First-principles data

Formula; Case; Functional; Remark; Energy of the transition state less that on the clean surface, both relative to the gas [eV]
reaction Ru(acac)3* → Ru(CH3C(O)CHC(CH2)O)(acac)2* + H* on Ru(10-15) precovered with 10.6 B per nm²; 1.69 nm² cell, acac: acetylacetonate; r2SCAN+rVV10//rev-vdW-DF2; "the same calculation in rev-vdW-DF2 missed its lab check on clean surfaces' barriers; the surface itself rearranges; the search may have missed a lower arrangement of the layer; it binds differently on the clean surface"; 2.78
Mo(PF3)6* → Mo(PF3)5* + PF3* on NH-precovered Mo(110) (6.8 NH/nm²); 1.75 nm² of surface per periodic cell; optB88-vdW//rev-vdW-DF2; "the same calculation in rev-vdW-DF2 missed its lab check on clean surfaces' barriers; only an estimate, as no saddle converged; the clean surface's value is doubtful"; -0.10